Calculated properties

Compound; Symmetry; Theory; Result
monoclinic La3RuCu; C2/m; r²SCAN; "mean Bader basin volume (La) 26.8 Å³; mean Bader basin volume (Ru) 27.4 Å³; mean Bader basin volume (Cu) 26.4 Å³"
triclinic Ba2Mg7H18; P-1; r²SCAN; "field gradient Vzz (Ba) 2.08 ×10²¹ V/m²; field gradient's asymmetry (Ba) 0.28; quadrupole coupling size (Ba) 11.9 MHz; highest NQR line (Ba) 6.01 MHz"
CrCoRuSi; F-43m; r²SCAN; volume 11.9 Å³ per atom
LaPt2Ga3; Cmcm; r²SCAN; "colour CIELAB (L*) 79; colour CIELAB (a*) -1; colour CIELAB (b*) 7; colour CIELAB (C*) 7"